Computed values

## AuLa$_2$ (space group Pnma, no. 62), r2SCAN-optimized geometry with lattice parameters b < a < c
LAK results
specific Sharvin conductance, (001) plane: 0.246 ×10¹⁵ S/m²
specific Sharvin conductance, (100) plane: 0.387 ×10¹⁵ S/m²
specific Sharvin conductance, (010) plane: 0.405 ×10¹⁵ S/m²
specific Sharvin conductance, (110) plane: 0.418 ×10¹⁵ S/m²
specific Sharvin conductance, (101) plane: 0.347 ×10¹⁵ S/m²
specific Sharvin conductance, (011) plane: 0.386 ×10¹⁵ S/m²

## AuCu3-type Pd$_3$Lu, DFT-r2SCAN optimised crystal structure
r2SCAN meta-GGA results
specific Sharvin conductance, (001) plane: 0.514 ×10¹⁵ S/m²
specific Sharvin conductance, (110) plane: 0.556 ×10¹⁵ S/m²
specific Sharvin conductance, (111) plane: 0.587 ×10¹⁵ S/m²

## AlTi$_3$C$_2$ MAX phase, DFT-r2SCAN optimised crystal structure
GGA-PBEsol results
specific Sharvin conductance, (0001) plane: 0.173 ×10¹⁵ S/m²
specific Sharvin conductance, (10$\bar{1}$0) plane: 0.464 ×10¹⁵ S/m²
specific Sharvin conductance, (11$\bar{2}$0) plane: 0.450 ×10¹⁵ S/m²
specific Sharvin conductance, (10$\bar{1}$1) plane: 0.460 ×10¹⁵ S/m²

## Nb5Ga13 (space group Cmmm), r2SCAN structure, axes c < a < b
r2SCAN meta-GGA results
specific Sharvin conductance, (001) plane: 0.326 ×10¹⁵ S/m²
specific Sharvin conductance, (100) plane: 0.274 ×10¹⁵ S/m²
specific Sharvin conductance, (010) plane: 0.175 ×10¹⁵ S/m²
specific Sharvin conductance, (110) plane: 0.273 ×10¹⁵ S/m²
specific Sharvin conductance, (101) plane: 0.291 ×10¹⁵ S/m²
specific Sharvin conductance, (011) plane: 0.325 ×10¹⁵ S/m²

## CrB-type ZrSi
LAK results
remark: not checked against measurements
specific Sharvin conductance, (111) plane: 0.312 ×10¹⁵ S/m²
average Sharvin conductance per unit area over all plane orientations: 0.321 ×10¹⁵ S/m²

## Pd$_3$Ca$_2$Ge (space group R$\bar{3}$m, no. 166)
r2SCAN + SOC results
remark: not checked against measurements
specific Sharvin conductance, (0001) plane: 0.453 ×10¹⁵ S/m²
specific Sharvin conductance, (10$\bar{1}$0) plane: 0.300 ×10¹⁵ S/m²
specific Sharvin conductance, (11$\bar{2}$0) plane: 0.303 ×10¹⁵ S/m²
specific Sharvin conductance, (10$\bar{1}$1) plane: 0.319 ×10¹⁵ S/m²
average Sharvin conductance per unit area over all plane orientations: 0.362 ×10¹⁵ S/m²

## Rh$_2$B (space group Pnma, no. 62), r2SCAN-optimized geometry with lattice parameters b < a < c
r2SCAN meta-GGA results
specific Sharvin conductance, (001) plane: 0.495 ×10¹⁵ S/m²
specific Sharvin conductance, (100) plane: 0.619 ×10¹⁵ S/m²
specific Sharvin conductance, (010) plane: 0.649 ×10¹⁵ S/m²
specific Sharvin conductance, (110) plane: 0.645 ×10¹⁵ S/m²
specific Sharvin conductance, (101) plane: 0.598 ×10¹⁵ S/m²
specific Sharvin conductance, (011) plane: 0.628 ×10¹⁵ S/m²

## B33 AlZr, geometry optimized at the r²SCAN level, axis convention a < c < b
GGA-PBEsol results
specific Sharvin conductance, (111) plane: 0.699 ×10¹⁵ S/m²